| Formula | Symmetry | Case | Method | Remark | Result |
|---|---|---|---|---|---|
| monoclinic zirconia | P21/c | hydrogen-aluminum pair (H_i–Al_Zr), energetically preferred configuration in each charge state | DD-r2SCAN | not checked against measurements | transition level above valence band (0/-2) 4.76 eV; pressure coefficient of the transition level's height above the valence band (0/-2) 10 meV/GPa; pressure coefficient of the transition level's depth below the conduction band (0/-2) -8 meV/GPa |
| an isolated pair of neutral Ru and In atoms | - | lowest electronic state found, relative to the separate atoms | scalar-relativistic CCSD(T) | not checked against measurements; less sure, as one determinant describes the pair poorly | interaction energy (1.4 Å apart) 43.01 eV; interaction energy (1.5 Å apart) 27.91 eV; interaction energy (1.6 Å apart) 17.80 eV |
| wurtzite GaN | P63mc | In on Ga's site next to interstitial H, charge +1, Cs symmetry, local vibrational mode: the highest of 6, mainly a stretch of N-H | r²SCAN | - | share of the mode's kinetic energy (on the defect's H) 0.93; share of the mode's kinetic energy (on an N 1.03 Å from the defect's H) 0.07; angle of the motion from the c axis (for the defect's H) 72 degrees |
| a-In–Ga–Zn–O with cation ratio In:Ga:Zn = 1:3:2 | - | Zn atom (bonded to 4 O; to 5 O without the defect; 2.32 Å from the defect) at an O vacancy holding two H (charge 0; as two H on metals; the missing O was bonded to 1 In, 1 Ga and 2 Zn; nearest metals Zn at 1.7 Å, Ga at 1.9 Å, Zn at 2.3 Å, In at 2.4 Å and Zn at 3.5 Å) | r²SCAN | not checked against measurements; a learned potential made the glass; with the core hole its sign may differ | initial-state Zn 1s binding-energy shift (relative to its element's mean in the defect-free film) 0.47 eV; initial-state Zn 1s binding-energy shift (relative to the same atom without the defect) 0.55 eV |
| hydroxylated monoclinic HfO2 (-111) facet with 2.3 terminal OH and 2.3 μ-OH groups per nm² | - | O atom (bonded to O and 2 Hf of the surface) of adsorbed atomic O, adsorption density 0.76 nm⁻² | r2SCAN on r2SCAN+rVV10 geometries | less sure, as electrons probably drifted into a level that the hole pulls down | Bader charge of O (with the core hole, counting its charge) -0.35 e; adsorbate's gain of Bader electrons with the core hole (which overstates the charge transfer) 0.74 |
| amorphous In-Ga oxide (In:Ga = 1:2) | - | Ga atom (bonded to 4 O; 3.05 Å from the defect) at interstitial H (charge -1; as a hydroxyl; nearest metals Ga at 2.3 Å, Ga at 2.6 Å, Ga at 2.7 Å, In at 2.8 Å and Ga at 3.1 Å) | HSE06 on r2SCAN geometries | such values missed their lab check; a learned potential made the glass; metals trap two of the electrons, and in HSE06 such forms are almost never as stable as charge +1; includes a lasting rearrangement of the glass | quadrupole coupling C_Q of ⁷¹Ga -18.1 MHz |
| bare (110)-oriented molybdenum surface | - | C atom (bonded to 3 H and N; one of 3 alike) of intact adsorbed NMe3, adsorption density 0.89 nm⁻² | PBEsol ΔSCF on r2SCAN+rVV10 geometries | its lab check passed, but had no case like this | core-level C 1s binding energy (from the Fermi level, calibrated to one measured line) 285.69 eV |
| dissociative ionization of gaseous Ga(AsH3) by electron impact yielding Ga⁺ + AsH3 + 2 e⁻ | - | - | PBE0-D3(BJ)//ωB97X-D3(BJ) | not checked against measurements | thermochemical threshold energy at 0 K 6.29 eV |
| gas-phase ion-pair formation e⁻ + HfCl3(OtBu) → HfCl3⁻ + OtBu⁺ (rearranged) + e⁻ | - | - | B2GP-PLYP-D3(BJ)//ωB97X-D3(BJ) | not checked against measurements | thermochemical threshold energy at 0 K 10.18 eV |
| amorphous In-Ga-Zn oxide (In:Ga:Zn = 2:1:1) | - | O atom (neighbours In at 2.08 Å (which has 5 O), In at 2.11 Å (6 O), In at 2.14 Å (5 O)), defect-free, quenched sample 1, 1 eV broadening, energy scale calibrated to ZnO's measured peak | r2SCAN with half a core hole | not checked against measurements; a learned potential made the glass | peak cross-section of the O K-edge absorption (1st of 2 peaks) 1.22 Mb; peak cross-section of the O K-edge absorption (2nd of 2 peaks) 0.66 Mb |
| on Ir(211), the step BHOC(CH3)(CHC(CH3)(O))(a) → acac(a) + BH(a) | - | acac: acetylacetonate | rev-vdW-DF2 | this method missed its lab check | activation barrier from the adsorbed reactant 0.84 eV |
| δ-Ni3Sb | - | a < b setting | PBEsol + Boltzmann transport | the same calculation in r2SCAN missed its lab check | phonon-limited resistivity at 373 K (along a) 10.8 μΩ cm; phonon-limited resistivity at 373 K (along b) 19.3 μΩ cm; phonon-limited resistivity at 373 K (along c) 14.6 μΩ cm; phonon-limited resistivity at 373 K (averaged over directions) 14.1 μΩ cm |
| gas-phase reaction Hf(nPr)4 → HfH(nPr)3 + propene | - | - | r2SCAN-D4//PBE0-D3(BJ) | not checked against measurements; the saddle lies below the separated products | activation enthalpy at 298 K (one step) 107.7 kJ/mol |
| perovskite-phase SrTiO3 with Ba occupying 3 of the Sr sites in 4 formula units | - | lowest arrangement found, (001) film clamped to the lattice of LaNiO3, space group P4mm, pseudocubic axes a ≤ b | LDA | not checked against measurements; for one orientation of the dopants; omits the quantum motion that keeps real SrTiO3 non-polar; includes local shifts around the defects | mean polar displacement of Ti along a 0.000 Å; mean polar displacement of Ti along b 0.000 Å; mean polar displacement of Ti along c 0.280 Å |
| β-Ga2O3 | C2/m | F on O's site next to N on O's site, charge +1, spin 1/2, on the O site with 3 Ga at a mean 1.91 Å and the O site with 3 Ga at a mean 1.87 Å, about C1 symmetry, nucleus: N with 3 Ga at 1.89 to 1.93 Å, part of the defect and with the most spin | DD-PBE0 on HSE06 geometries | - | isotropic ¹⁴N hyperfine coupling a 34.4 MHz; axial ¹⁴N hyperfine coupling b (A∥ = a + 2b) 41.7 MHz; quadrupole coupling eQVzz/h of ¹⁴N 4.18 MHz; net spin on the atom (in its Voronoi cell) 0.891 electrons |
| gas-phase dissociative ionization e⁻ + ZnH(NMe2) → ZnH + NMe2⁺ + 2 e⁻ | - | - | PBE0-D3(BJ)//ωB97X-D3(BJ) | not checked against measurements; a ground state's spin is unsure; the ion is taken intact, though it has a lower isomer | thermochemical threshold energy at 0 K 11.48 eV |
| perovskite SrTiO3 with 3 Sn for Ti in 8 formula units | - | one quasi-random cell, stress-free, space group P1, pseudocubic axes a ≤ b ≤ c | PBEsol | not checked against measurements; functionals disagree on how polar it is; omits the quantum motion that keeps real SrTiO3 non-polar; includes local shifts around the defects | mean polar displacement of Ti along a 0.054 Å; mean polar displacement of Ti along b 0.052 Å; mean polar displacement of Ti along c 0.036 Å |
| dissociative ionization of gaseous AlH3(OH2) to AlH3⁺ + H2O + 2e⁻ by electron impact | - | - | CCSD(T)//ωB97X-D3(BJ) | not checked against measurements | thermochemical threshold energy at 0 K 11.21 eV |
| the gas-phase reaction TiH(NMe2)3 → Ti(NMe2)2 + HNMe2 | - | - | ωB97M-V//PBE0-D3(BJ) | not checked against measurements; the saddle lies below the separated products; the program warned about an electronic state; the products need a change of spin | activation enthalpy at 298 K (one step) 199.5 kJ/mol; Gibbs energy of activation at 298 K and 1 bar (one step) 195 kJ/mol; Gibbs energy of activation at 500 K and 1 bar (one step) 193 kJ/mol; Gibbs energy of activation at 700 K and 1 bar (one step) 192 kJ/mol |
| N on O's site in amorphous Ga-Zn oxide (Ga:Zn = 1:5) | - | at an O site originally bonded to Zn at 1.89 Å, Zn at 1.94 Å, Zn at 1.96 Å, Zn at 2.19 Å | HISS | a learned potential made the glass; not checked against measurements, and a related check on crystals missed; one site in one model | transition level below conduction band (+1/-1) 1.30 eV; transition level above valence band (+1/-1) 2.19 eV |
| NH2/NH-terminated amorphous Si3N4 (4.3 NH2/nm², 4.3 NH/nm²) | - | reaction [C2H3O2]* + Hf(OtBu)4 → OtBu* + [C2H3O2]Hf(OtBu)3 (Hf(OtBu)4 = tetrakis(tert-butoxo)hafnium) at a full inhibitor layer of acetic acid (bound by AcOH + NH2* → C2H3O2* + NH3; 4.3 per nm²), less one molecule per cell,, 1.16 nm² periodic slab model | optB88-vdW//r2SCAN+rVV10 | not checked against measurements; its edge-sharing tetrahedra may be unusually reactive; one patch of a glass that a learned potential made; the slab has a lower form | reaction energy (from the separated reactants to the adsorbed products) -1.24 eV; reaction energy (from the separated reactants to the separated products) -0.47 eV |
| amorphous SiO2 with 4.1 OH per nm² | - | reaction O-[C3H9Si]* + Hf(MeCp)2Me(OMe) → O-Hf(MeCp)2(OMe)* + [C3H9Si]Me (Hf(MeCp)2Me(OMe) = methoxo(methyl)bis(methylcyclopentadienyl)hafnium) at a full inhibitor layer of (dimethylamino)trimethylsilane (bound by SiMe3(NMe2) + H* → SiC3H9* + C2H7N; 2.8 per nm²), 1.45 nm² cell | rev-vdW-DF2//r2SCAN+rVV10 | not checked against measurements; from a constrained structure, not a true saddle; one patch of a glass that a learned potential made; the slab has a lower form | transition-state energy (relative to the separated reactants) 3.24 eV; activation barrier (from the adsorbed state) 3.87 eV |
| AlH3 adsorbed on the Al/Ni-terminated NiAl(110) surface | - | - | optB88-vdW//rev-vdW-DF2 | the same calculation in rev-vdW-DF2 missed its lab check | adsorption energy (negative if bound) -2.01 eV; formation energy (against Al(s) and H2(g)) -0.81 eV |
| gas-phase dissociation LaCl2(NEtMe)⁻ → LaCl(NEtMe) + Cl⁻ | - | - | ωB97M-V//ωB97X-D3(BJ) | not checked against measurements | dissociation energy at 0 K 2.78 eV |